First-principles data

| crystal | space group | case | theory | remark | electron affinity [eV] |
|---|---|---|---|---|---|
| monoclinic Be2HgS4Zn(0 1 0) surface | Cm, #8 | 3.7 Å thin film | HSE06 hybrid DFT | - | 3.1 |
| orthorhombic Hg2MgSSe2(1 0 0) surface | Cmc21, #36 | 12.7 Å thin film | r2SCAN meta-GGA | - | 4.6 |
| hexagonal Ba3C3N3Rh(0001) surface | P63/m, #176 | 5.7 Å thin film | vdW-DF-cx | - | 0.9 |
| tetragonal Br2Cl4Rb2Zr(1 0 1) surface | I4/m, #87 | 11.9 Å thin film | HSE12 | - | 2.8 |
| monoclinic Mg3O4Zn(0 1 0) surface | Cm, #8 | 6.6 Å thin film | DFT (PBEsol) | - | 3.1 |
| monoclinic aluminum orthoniobate(0 0 1) surface | - | 18.5 Å thin film | r2SCAN meta-GGA | - | 3.5 |
| perovskite GdO3V(1 0 0) surface | - | 8.4 Å thin film | r2SCAN meta-GGA | not the ground state | 3.1 |
| orthorhombic Mg2SSe4Zn3(1 0 0) surface | Imm2, #44 | 8.0 Å thin film | r2SCAN meta-GGA | - | 3.4 |